Calculated properties

Within r²SCAN+rVV10, C22H24Cl2N2O4 (space group P-1, triclinic) is found to have an average volume of carbon atoms by Bader partitioning of 9.6 Å³, an average volume of hydrogen atoms by Bader partitioning of 6.1 Å³, an average volume of oxygen atoms by Bader partitioning of 16.8 Å³, an average volume of nitrogen atoms by Bader partitioning of 13.4 Å³ and an average volume of chlorine atoms by Bader partitioning of 30.2 Å³.

SrCuZnF6 (space group C2, monoclinic) was studied in r²SCAN+U, where its average volume of strontium atoms by Bader partitioning equals 17.7 Å³, its average volume of copper atoms by Bader partitioning equals 8.7 Å³, its average volume of zinc atoms by Bader partitioning equals 8.5 Å³ and its average volume of fluorine atoms by Bader partitioning equals 15.3 Å³.

Within r2SCAN, Ta2Pd (space group Fmmm, orthorhombic) is found to have an average volume of tantalum atoms by Bader partitioning of 16.2 Å³ and an average volume of palladium atoms by Bader partitioning of 17.8 Å³.

Gd3(BO3)2F3 (space group C2/c, monoclinic) was studied in r2SCAN, where its average volume of gadolinium atoms by Bader partitioning equals 13.9 Å³, its average volume of boron atoms by Bader partitioning equals 1.3 Å³, its average volume of oxygen atoms by Bader partitioning equals 12.8 Å³ and its average volume of fluorine atoms by Bader partitioning equals 13.7 Å³.

Within r²SCAN+rVV10, ZnB2C8N8 (space group P-3m1) is found to have an average volume of zinc atoms by Bader partitioning of 8.8 Å³, an average volume of boron atoms by Bader partitioning of 1.9 Å³, an average volume of carbon atoms by Bader partitioning of 12.2 Å³ and an average volume of nitrogen atoms by Bader partitioning of 21.2 Å³.

Ag2PdF6 (space group P-31m, trigonal) was studied in r2SCAN, where its average volume of silver atoms by Bader partitioning equals 17.4 Å³, its average volume of palladium atoms by Bader partitioning equals 11.0 Å³ and its average volume of fluorine atoms by Bader partitioning equals 13.6 Å³.

Within r2SCAN, Mg4B2S6O25 (space group P-3) is found to have an average volume of magnesium atoms by Bader partitioning of 4.7 Å³, an average volume of boron atoms by Bader partitioning of 1.1 Å³, an average volume of sulfur atoms by Bader partitioning of 3.3 Å³ and an average volume of oxygen atoms by Bader partitioning of 15.1 Å³.

NaTlZrCl6 (space group P-31c, trigonal) was studied in r²SCAN+rVV10, where its average volume of sodium atoms by Bader partitioning equals 9.1 Å³, its average volume of thallium atoms by Bader partitioning equals 32.4 Å³, its average volume of zirconium atoms by Bader partitioning equals 11.7 Å³ and its average volume of chlorine atoms by Bader partitioning equals 34.3 Å³.